Q: What does DFT-PBEsol give for a (001) slab of TiNiGe (Pnma) (14.1 Å film)?
A: The E_surf is 2.64 J m⁻².